DFT results

Crystal & Symmetry & Case & Functional & Remark & Result & experiment \\
\hline
CuGaSnSe$_{4}$ & I$\bar{4}$ & - & r²SCAN & - & shear modulus G 23 GPa; E 58 GPa & - \\
In$_{3}$AsSe$_{3}$ & Cm & (010) face & r²SCAN+rVV10 & - & ionization potential 5.48 eV & - \\
La$_{4}$SnTe$_{3}$ & Pm$\bar{3}$m & - & r²SCAN+rVV10 & - & mass density 6.42 g cm⁻³; decomposition energy ΔE$_{d}$ (compound minus competing phases) 6 meV/atom; cohesive energy (E$_{coh}$) 5.15 eV atom⁻¹; total density of states (TDOS) at E$_{F}$ 0.47 per eV per atom & - \\
pyrochlore Gd$_{2}$Sn$_{2}$O$_{7}$ & - & - & r²SCAN & - & mass density 7.66 g cm⁻³; decomposition energy ΔE$_{d}$ (compound minus competing phases) -91 meV/atom; cohesive energy (E$_{coh}$) 5.91 eV atom⁻¹ & - \\
tau-Ti$_{3}$Ni$_{20}$B$_{6}$ & - & (100) face, spin polarization neglected & r²SCAN & - & surface energy 2.75 J/m^2 & - \\
Hf$_{6}$CN$_{2}$ & P$\bar{3}$1m & (201) face & r²SCAN & - & surface energy 1.87 J/m^2 & - \\
SbSiTe3 & R-3 & neutral Sb vacancy, Sb-rich & r²SCAN+rVV10 & - & energy of formation 0.94 eV & - \\
ordered Hf$_{0.5}$Ti$_{1.5}$Sb & I4mm & - & r²SCAN & - & mean atomic volume 19.5 Å³ per atom & - \\
Ba$_{2}$AgO$_{2}$Cl$_{2}$ & I4/mmm & - & r²SCAN+rVV10 & - & elongation of the Wulff polyhedron 1; ECS flatness 2.31; fraction of the Wulff shape covered by the predominant {hkl} family 52 %; surface energy weighted by Wulff facet area fractions 0.54 J/m^2; energy of formation for a particle 5 nanometres in size -2.209 eV atom⁻¹; Wulff shape sphericity Ψ 0.82 & - \\
V$_{8}$C$_{7}$ & P4$_{3}$32 & - & PBEsol & - & K$_{0}$ 271 GPa & - \\
CaCo$_{2}$O$_{4}$ & I4$_{1}$/a & (103) face, on: anion & r²SCAN+U & - & energy of adsorption E$_{ad}$ of H bound to an anion -2.13 eV & - \\
Pd$_{2}$SnTe & P$\bar{6}$m2 & (11$\bar{2}$2) face & r²SCAN+rVV10 & - & electron work function 4.63 eV & - \\
Mg$_{2}$SnO$_{4}$ & Imma & - & HSE06 & - & calculated minimum vertical gap between the valence and conduction bands 3.29 eV & - \\
MgMnTe$_{2}$ & P$\bar{4}$m2 & - & r²SCAN+U & - & calculated minimum vertical gap between the valence and conduction bands 2.87 eV & - \\
MnCoB$_{3}$ & Cmcm & (131) face & r²SCAN & on (131), next to B and Co & E$_{FS}$(H$_{2}$O dissociation, adjacent fragments, r²SCAN) -1.39 eV & - \\
ZnSnAsP & Cc & - & r²SCAN & - & calculated E$_{gap}$ 0.76 eV & - \\
Th$_{2}$RuAl$_{3}$ & P6$_{3}$/mmc & (10$\bar{1}$0) face & r²SCAN & - & electron work function 3.13 eV & - \\
VBe$_{4}$ & I4/mmm & - & r²SCAN & - & mean atomic volume 9.0 Å³ per atom & - \\
ordered Mg$_{0.5}$Cd$_{0.5}$O & R$\bar{3}$m & - & NEVPT2 & - & d–d excitation energy to the ³T_2(F) state of nickel(II) 1.081 eV; position of the ³A_2(³F) → ³T_1(³F) band of Ni²⁺ 1.82 eV; E(³T_1(P)) of Ni²⁺ 3.40 eV & - \\
ZnAl$_{2}$GeN$_{4}$ & I$\bar{4}$2m & - & a calculation of effective masses (r²SCAN on HSE06's structure, without spin-orbit coupling) & - & VB1–VB2 splitting at the VBM 0.00 eV & - \\
Cd$_{2}$Ga$_{2}$O$_{5}$ & Pbca & - & r²SCAN & - & mean atomic volume 12.1 Å³ per atom & - \\
LaRu$_{4}$Ge$_{6}$ & I$\bar{4}$2m & - & r²SCAN & - & shear modulus G 79 GPa; E 203 GPa & - \\
BiO(NO$_{3}$) & Aem2 & (100) face & r²SCAN+rVV10 & - & ionization potential 8.49 eV & - \\
Nb2Cu3Ga & P63/mmc & (21-30) surface & r²SCAN & - & electron work function 4.29 eV & - \\
Rb$_{4}$ZrSe$_{4}$ & P4$_{2}$/nmc & - & r²SCAN+rVV10 & - & net spin moment 0.00 μ_B/atom & - \\
Pt$_{9}$Ga$_{3}$B$_{4}$ & P$\bar{6}$2c & (10$\bar{1}$0) face & r²SCAN & - & surface energy 1.43 J/m^2 & - \\
Ba$_{4}$Zr$_{3}$TiO$_{12}$ & P4/mmm & - & r²SCAN+rVV10 & - & mean atomic volume 14.2 Å³ per atom & - \\
Bi$_{2}$Te$_{3}$ & R$\bar{3}$m & (0001) face & band alignment in G0W0 (on r²SCAN's bands) & - & ionization energy (G0W0) 5.66 eV; G0W0 electron affinity 4.77 eV & Bi2Te3 (R-3m): ionisation energy 5.3 eV (photoemission threshold), electron affinity 5.2 eV \\
ordered Ba$_{0.875}$Sr$_{0.125}$O$_{2}$ & I$\bar{4}$2m & (105) face & r²SCAN & - & surface energy 0.64 J/m^2 & - \\
Cu2HfIn & Fm-3m & (331) surface & r²SCAN & - & electron work function 4.63 eV & - \\
Sm$_{2}$C$_{2}$Te & C2/c & - & r²SCAN & - & mass density 6.99 g cm⁻³; decomposition energy ΔE$_{d}$ (compound minus competing phases) -59 meV/atom; total density of states (TDOS) at E$_{F}$ 0.22 per eV per atom & - \\
Y$_{3}$Pt$_{4}$Ga$_{7}$ & C2/m & (100) face & r²SCAN+rVV10 & - & electron work function 3.77 eV & - \\